Calculated properties

ZrB2 (space group P6/mmm, No. 191), Ga dissolved, element-rich limits at μ_i = μ_i(pure element) or where a vacancy formation energy reaches zero, other compounds neglected by PBEsol on r²SCAN geometries (remark: the same calculation in r2SCAN missed its lab check; may not be converged with the cell's size; this route is in doubt) => equilibrium activation energy of diffusion by Zr vacancies, from its most stable site (Zr-rich) 14.13 eV, equilibrium activation energy of diffusion by Zr vacancies, from its most stable site (B-rich) 6.95 eV
ZrC (space group Fm-3m, No. 225), Hf dissolved, element-rich limits at μ_i = μ_i(pure element) or where a vacancy formation energy reaches zero, other compounds neglected by optB86b-vdW on r²SCAN geometries (remark: the same calculation in r2SCAN missed its lab check; this route is in doubt) => equilibrium activation energy of diffusion by Zr vacancies, from its most stable site (Zr-rich) 12.47 eV, equilibrium activation energy of diffusion by Zr vacancies, from its most stable site (C-rich) 11.28 eV